Computed values

Compound, Symmetry, System, Theory, Remark, Result
non-crystalline Si3N4 with 4.3 surface NH2 and 4.3 surface NH per square nanometer, -, "reaction Mo(CO)6 → Mo(CO)5* + CO at a full inhibitor layer of CF3COOH (bound by CF3COOH + NH2* → C2O2F3* + NH3; 3.4 per nm²), simulation cell cross-section 1.16 nm²", HSE06-D3(BJ)//r2SCAN+rVV10, not checked against measurements; its edge-sharing tetrahedra may be unusually reactive; one patch of a glass that a learned potential made; the slab has a lower form, "ΔE, separated reactants → adsorbed products 1.20 eV; E(separated products) − E(separated reactants) 1.31 eV"
polar orthorhombic (Pca21) ZrO2 with Y on 6.25% of the cation sites and compensating vacancies on 1.56% of the O sites, -, "(111) film at 0% biaxial strain, one quasi-random Zr30Y2O63 cell, lowest unconstrained path found for polarization reversal in 32 formula units", r2SCAN+rVV10, not checked against measurements, ferroelectric switching energy barrier 28.6 meV per formula unit
"TiN(111), with a full layer of O in the places of the next N, and H on one O in three", -, "reaction O-H* + Ta(NMe2)5 → O-Ta(NMe2)4* + HNMe2 (Ta(NMe2)5 = pentakis(dimethylamido)tantalum), 0.93 nm² cell", optB88-vdW//r2SCAN+rVV10, "r2SCAN+rVV10 missed its lab check on barriers; from a constrained structure, not a true saddle", ΔE‡ (from the adsorbed state) 1.46 eV; energy of the transition state with respect to the separated reactants 0.13 eV
Co at the (10-11)[1-210] symmetric tilt grain boundary in hcp Ru, -, with 1.52 solute atoms per square nanometre, RPBE, the same calculation in r2SCAN missed its lab check, ΔE_seg of the lowest-energy segregation site vs. the most stable bulk Ru site (negative = favourable) -0.37 eV
NiAl, Pm-3m, Rh on Ni's site, r2SCAN, -, Rh Bader charge -2.85 e; local magnetic moment on Rh 0.0 Bohr magnetons; V_rel 3.8 Å3; shortest Rh-Al interatomic distance 2.52 angstrom; shortest Rh-Ni interatomic distance 2.86 angstrom
amorphous In-Zn-O with In:Zn = 1:3, -, "O atom (bonded to 2 In and 2 Zn; 3.91 Å from the defect) at an O vacancy holding one H (charge -1; as H on metal; the missing O was bonded to 1 In and 3 Zn; nearest metals Zn at 1.5 Å, Zn at 1.7 Å, Zn at 1.8 Å, Zn at 2.6 Å and Zn at 2.9 Å)", LAK on r2SCAN geometries, "such values missed their lab check; a learned potential made the glass; metals trap two of the electrons, and in HSE06 such forms are almost never as stable as charge +1; the sign means little, as η is near 1", ¹⁷O quadrupolar coupling constant C_Q -2.04 MHz
α-quartz SiO2(0001) with a geminal silanol density of 9.7 nm⁻², -, "surface O atom (bonded to Si; accepting an H bond from N, accepting an H bond from O; 0.3 Å below the adsorbate-free surface's top heavy atom) beside reacted HfCp(NMe2)3 (turned into C11H25HfN3 (with H2 from the slab, on O)), 0.70 nm⁻² coverage", r2SCAN ΔSCF on r2SCAN+rVV10 geometries, "its lab check passed, but had no case like this; other products may be lower", "O 1s core ionization energy (relative to the vacuum level of the surface with no adsorbate, calibrated using one experimental peak) 535.24 eV; E_B(O 1s) − E_B(substrate O 1s) -2.76 eV; initial-state term of ΔE_B(O 1s) relative to the substrate line -2.12 eV; final-state (screening) contribution to the O 1s binding energy shift from the substrate line -0.64 eV"
the gas-phase reaction Sc(vinyl)3 → ScH(vinyl)2 + C2H2, -, -, ωB97M(2)//PBE0-D3(BJ), not checked against measurements, 298 K reaction enthalpy 193.4 kJ mol⁻¹
borophosphosilicate glass with three B and two P to 14 Si (modelled as Si28B6P4O75), -, "reaction B-O + H2 → B-H + H-O of one molecule with one B-O bond, at one 1.37 Å bond picked for a low transition state, with the attacked B bonded to 3 O, and the leaving O to 1 B and 1 Si at an angle of 129° to the bond", r2SCAN on r2SCAN+rVV10 geometries, "barely checked against measurements; the glass is a bond-switching model; probably about 0.2 eV too low, to judge by coupled cluster on molecules; the highest of 2 saddles", energy of the activated complex relative to the free gas and the bare glass 1.84 eV; activation energy relative to the molecule's lowest-energy state next to the bond 1.37 eV
thiophene adsorbed on bare Mo(110), -, "undissociated, 0.89 molecules/nm²", r2SCAN+rVV10, "this method missed its lab check; at best metastable, as a reacted form is lower in r2SCAN+rVV10", ΔE_ads (negative means binding) -2.88 eV
gaseous TiOCl2, -, name: dichlorooxotitanium, CCSD(T)//ωB97X-D3(BJ), not checked against measurements, vertical ionization energy 11.87 eV; adiabatic ionization potential 11.17 eV; VEA 2.08 eV; adiabatic electron affinity EA_ad 2.39 eV; anion VDE 2.61 eV
the reaction AlHF2* → AlF2* + H* on Ir(111), -, -, RPBE//rev-vdW-DF2, a bond is so stretched that an adsorbate may be little more than its pieces; no saddle was found on the path, energy of the highest point on the proposed path relative to the adsorbed reactant 0.20 eV